orthorhombic Ni2Fe3 (No. 53), (1 0 0) surface plane, thickness t = 8.0 Å / PBEsol / mean nearest-neighbour distance 2.355 angstrom / slab thickness d between the centres of the outermost atoms 6.041 angstrom / minimum interatomic distance 2.309 angstrom
rhombohedral AgAuPdLa (No. 160), (11-20) surface plane, thickness t = 9.2 Å / r2SCAN+SOC (remark: doubtful: it includes the strain energy of another functional's geometry) / surface energy σ 1.06 J m⁻²
cubic PdV2 (No. 227) / GAM / mean density of states in a window of roughly ±0.4 eV centred on EF 1.073 states/eV per atom
trigonal ThCs2I6 (No. 164), (10-10) surface plane, thickness t = 21.7 Å / r2SCAN / valence band maximum below the vacuum level 5.85 eV
tetragonal Hf4CN (No. 109) / vdW-DF2 (remark: doubtful: it includes the strain energy of another functional's geometry) / ΔHf -0.87 eV/atom
hexagonal BiTi4N2S (No. 187), (11-20) surface plane, thickness t = 6.4 Å / r2SCAN+SOC (remark: doubtful: it includes the strain energy of another functional's geometry) / surface energy σ 1.41 J m⁻²
delafossite AlCuO2 (No. 166), Zn(Al) defect, on 1 of 7 sublattice sites / r2SCAN+D3(BJ)-ATM / total spin magnetic moment of the cell 1 μ_B / maximum atom-resolved spin moment 0.137 μ_B
monoclinic Cs2Po5 (No. 12), (0 0 1) surface plane, thickness t = 5.3 Å / vdW-DF-C09 / calculated min. direct gap 0.487 eV
CrTi2ZrN4 (R3m), (11-20) surface, 4.6 Å film / PBEsol / mean nearest-neighbour distance 1.986 angstrom / slab thickness d between the centres of the outermost atoms 3.164 angstrom / minimum interatomic distance 1.807 angstrom
triclinic Sc4SiGe3O14 (No. 1) / rigid-ion Morse (force field) / bulk modulus 138 GPa
In5Al2N3As4 (R3m) / PET-OMat-S (machine-learned potential) / bulk modulus 71 GPa
rhombohedral MnB2GeO6 (No. 148), neutral V(Mn) defect, periodic cell with 40 atoms / r2SCAN+rVV10 / total spin magnetic moment of the cell 13 μ_B / maximum atom-resolved spin moment 3.920 μ_B
tetragonal GaNi2Pt (No. 119), neutral Pt(Ni) defect (site 2 of 2), periodic cell with 32 atoms / MS-PBEl / mean density of states in a window of roughly ±0.4 eV centred on EF 1.119 states/eV per atom
Cd9SnSe8 (R3m), far pair / PBE0-1/3 (remark: doubtful) / calculated largest energy gap near the Fermi level 1.369 eV / calculated gap between the highest occupied and lowest unoccupied levels 1.369 eV
cubic TiRb2F6, Cl(F) defect, on 1 of 24 sublattice sites / HSE06 / calculated largest energy gap near the Fermi level 5.455 eV / calculated gap between the highest occupied and lowest unoccupied levels 5.455 eV
tetragonal Ru2SrGeAs (No. 107), neutral V(As) defect, periodic cell with 25 atoms / r2SCAN / mean density of states in a window of roughly ±0.4 eV centred on EF 0.503 states/eV per atom
monoclinic NbCrSr2O6 (No. 12), neutral V(Sr) defect, periodic cell with 30 atoms / r2SCAN (remark: not the ground state) / total spin magnetic moment of the cell 7 μ_B / maximum atom-resolved spin moment 2.077 μ_B
tetragonal AlGa2In2As5 (No. 119) / HSE06 / cell length a 4.133 angstrom / unit-cell edge length c 29.32 angstrom / crystal density 5.111 g/cc / mean nearest-neighbour distance 2.506 angstrom / minimum interatomic distance 2.474 angstrom
Li2ReI6 (P-31m) / rVV10 (remark: not the ground state; doubtful) / directional harmonic mean hole mass ⟨1/mh*⟩⁻¹ 1.149 m₀
orthorhombic GaHg2CsTe4 (No. 23) / PBEsol / mean atomic volume 37.3 Å3/atom
tetragonal ordered Ga0.75Al0.25Sb (No. 115), Cd(Ga) defect (site 1 of 2), on 1 of 12 sublattice sites / r2SCAN / ΔE_sub 0.71 eV
orthorhombic BiLi9Sb2 (No. 71), (0 0 1) surface plane, thickness t = 20.8 Å / HSE06 / mean nearest-neighbour distance 2.780 angstrom / slab thickness d between the centres of the outermost atoms 18.87 angstrom / minimum interatomic distance 2.698 angstrom
trigonal AlBPSb (No. 156) / r2SCAN / mean atomic volume 19.5 Å3/atom
monoclinic Ni2Pt3Co (No. 12) / r2SCAN / minimum interatomic distance 2.582 angstrom